Simulation summary

Crystal  Space group  Case  Method  Lowest phonon frequency at 5% tensile strain (small-supercell wavevectors, translational modes excluded, negative if imaginary) [THz]
Ir  Fm3̄m, cubic  constant hydrostatic P = −2 GPa, tension ∥ [111], other σ_ij relaxed, σ and ε referenced to the state under P alone  DFT-r2SCAN  2.05